Formula; Space group; Method; a-axis lattice constant [Å]; Lattice constant b [Å]; Cell length c [Å]; Density [g/cm^3]; Mean distance to the closest neighbouring atom [Å]; ∠(a, c) of the conventional cell [degrees]
Ge2SiN4; P21/m; PBE; 7.969; 3.057; 7.999; 4.493; 1.795; 119.5